First-principles data

r2SCAN predicts that the (0001) surface of Ta2WAu2C2 (R3m) (remark: on the first side of (0001), next to Au) has a barrier to splitting gaseous H2O in r2SCAN of 1.19 eV, a barrier to splitting adsorbed H2O in r2SCAN of 1.49 eV, a transition-state energy for splitting H2O in r2SCAN of 1.19 eV and an energy of H2O's fragments side by side in r2SCAN of 0.68 eV. r2SCAN predicts that NaLiMg3W5N10 (Pm) has an energy of formation of -0.9 eV/atom. r2SCAN predicts that MgAl2SiP4 (Pmn21) has a net moment of 0.0 μB/atom. r2SCAN predicts that MgB2O4 (R-3) has a density of 3.12 g/cm³ and a cohesive energy of 6.30 eV/atom. r2SCAN+U predicts that the Y2HgMn4Te4O24 (010) surface (P21/m) has an adsorption energy of H2O on a metal or metalloid ion of -1.23 eV, an adsorption energy of NH3 on a metal or metalloid ion of -1.78 eV and an adsorption energy of H2O on a metal or metalloid ion less that of NH3 of 0.55 eV. HSE06 predicts that ilmenite-type ZnSnO3 (R-3) has a complexity factor of the electrons in HSE06 of 1, an electron mass in HSE06, in the lightest direction of 0.24 mₑ, an electron mass in HSE06, in the heaviest direction of 0.25 mₑ, an assured complexity factor of the electrons in HSE06 of 1, an assured density-of-states mass of the electrons in HSE06 of 0.24 mₑ and a least vertical distance from the electrons' band to the next, near its edge, in HSE06, up to 5 eV of 4.07 eV. revTPSS predicts that oP10-CrB4 has a density of 4.38 g/cm³ and a states at Fermi level of 0.07 per eV per atom. In experiments on CrB4 (Pnnm), the density is 4.25 g/cm³ (theoretical density). r2SCAN predicts that Li2TaGa (F-43m) has a net moment of 0.0 μB/atom. an estimate of Ce³⁺'s light (r2SCAN+U ΔSCF and a learned potential's force constants, scaled to measurement) gives CaGd2Mg2Si3O12 (I41/acd) an estimated energy of Ce³⁺'s 5d-4f emission of 2.04 eV. r2SCAN predicts that Ti3MoC4 (Cmmm) has a net moment of 0.0 μB/atom. HSE06 predicts that CaZn2MnN16H32Cl8 (P2/m) has a calculated band gap of 5.2 eV. r2SCAN predicts that Hf12Ga4Sn5B12 (P321) has an energy of formation of -0.7 eV/atom. r2SCAN+rVV10 gives CaBe2As2 (Pnma) a density of 4.06 g/cm³, an energy above competing phases of 39 meV/atom and a cohesive energy of 3.95 eV/atom. r2SCAN gives Mn11Co3Au6 (P4mm) a density of 11.03 g/cm³, an energy above competing phases of 77 meV/atom, a cohesive energy of 3.74 eV/atom and a states at Fermi level of 0.50 per eV per atom. r2SCAN+rVV10 predicts that AgBe2InTe4 (I-4) has a net moment of 0.0 μB/atom. r2SCAN predicts that the (100) surface of NdInO3 (Pnma) (against: InP) (remark: about 0.5 eV less on a face of like energy; 4f levels left out) has a semilocal ionisation energy of 6.20 eV and a semilocal electron affinity of 2.79 eV.